First-principles data

adsorbed Cl atom on the bare (110) surface of tungsten, surface concentration 0.88E14 cm-2 | RPBE (remark: the same calculation in r2SCAN+rVV10 missed its lab check) | adsorption energy (negative if bound) -3.72 eV | adsorption energy (against half a free Cl2 molecule) -2.43 eV
NHNH* on Rh(211) | r²SCAN+rVV10//rev-vdW-DF2 (remark: the same calculation in rev-vdW-DF2 missed its lab check; the slab's lower magnetic state isn't used) | adsorption energy (negative if bound) -3.02 eV | formation energy (against NH3(g) and H2(g)) 0.56 eV
MoF6 adsorbed on β-Si3N4(0001) with 6.0 OH and 6.0 NH per nm², coverage 0.67 per nm², intact | HSE06-D3//r²SCAN+rVV10 (remark: not checked against measurements; the surface is metastable, as it has a lower form; a bond of the surface opens) | adsorption energy (negative if bound) -0.47 eV
octafluorocyclobutane adsorbed on Si0.5Ge0.5(100)-(2×1), with one Cl on each dimer atom, adsorbed as the whole molecule, 0.82 per square nanometre | ωB97M-V//r²SCAN+rVV10 (remark: not checked against measurements; one random arrangement of the alloy) | adsorption energy (negative if bound) -0.26 eV
InMe3 adsorbed on bare α-quartz SiO2(0001), closed by siloxane bridges, adsorbed as the whole molecule, 0.70 per square nanometre | rev-vdW-DF2//r²SCAN+rVV10 (remark: not checked against measurements) | adsorption energy (negative if bound) -0.44 eV
InMe3 adsorbed on a free monolayer of MoS2, with one top S in 16 missing, adsorbed as the whole molecule, 0.72 per square nanometre | r²SCAN+rVV10 (remark: not checked against measurements) | adsorption energy (negative if bound) -0.66 eV
BMe3 adsorbed on Ru(0001), with a quarter layer of O in hcp hollows (2×2), adsorbed as the whole molecule, 0.99 per square nanometre | vdW-DF2 (remark: not checked against measurements) | adsorption energy (negative if bound) -0.45 eV
ZrCl₄ adsorption complex on OH-covered amorphous Al₂O₃, with 7.2 OH groups/nm², adsorbed as the whole molecule, 0.90 per square nanometre | rev-vdW-DF2//r²SCAN+rVV10 (remark: not checked against measurements; one small patch, and a learned potential made the glass; the surface is metastable, as it has a lower form; a bond of the surface opens) | adsorption energy (negative if bound) -2.18 eV
surface-bound C₂H₆ on (210)-oriented TiSi (silicon termination, axial lengths b < c < a) | rev-vdW-DF2 (remark: this method missed its lab check) | adsorption energy (negative if bound) -0.37 eV | formation energy (against CH4(g) and H2(g)) 0.35 eV
HF on bare silicon(111), (2×2) with adatoms and rest atoms, adsorbed as the whole molecule, 0.65 per square nanometre | HSE06-D3//r²SCAN+rVV10 (remark: the same calculation in r2SCAN+rVV10 missed its lab check; at best metastable, as a reacted form is lower in r2SCAN+rVV10) | adsorption energy (negative if bound) -0.39 eV
CoCp2 adsorbed on bare monoclinic HfO2(-111), adsorbed as the whole molecule, 0.76 per square nanometre | RPBE-D3//r²SCAN+rVV10 (remark: not checked against measurements) | adsorption energy (negative if bound) -0.88 eV
HF over Mo(110) half covered by a (2×1) O adlayer in threefold hollows, adsorbed as the whole molecule, 0.89 per square nanometre | rev-vdW-DF2 (remark: not checked against measurements; at best metastable, as a reacted form is lower in r2SCAN+rVV10) | adsorption energy (negative if bound) -0.40 eV
trimethyl(pyrrolidino)silane adsorbed on amorphous Si2N2O with 1.7 NH2, 3.4 OH and 3.4 NH per nm², coverage 0.85 per nm², intact | r²SCAN+rVV10 (remark: not checked against measurements; one small patch, and a learned potential made the glass; the surface is metastable, as it has a lower form) | adsorption energy (negative if bound) -0.90 eV
WOCl₄ on an initially clean TiO₂(101) surface, anatase polymorph, adsorbed as the whole molecule, 0.86 per square nanometre | HSE06-D3//r²SCAN+rVV10 (remark: not checked against measurements; partly dissociated, with a bond stretched by over 18%; at best metastable, as a reacted form is lower in r2SCAN+rVV10) | adsorption energy (negative if bound) -2.01 eV
AlCl adspecies on the Al termination of RuAl(100) | rev-vdW-DF2 (remark: this method missed its lab check) | adsorption energy (negative if bound) -1.45 eV | formation energy (against Al(s), HCl(g) and H2(g)) -1.07 eV
BCl₃ on clean Ti(0001), adsorbed as the whole molecule, 0.84 per square nanometre | r²SCAN+rVV10 (remark: this method missed its lab check; the slab's magnetism is unchecked; the slab's magnetism is probably much exaggerated; at best metastable, as a reacted form is lower in r2SCAN+rVV10) | adsorption energy (negative if bound) -2.78 eV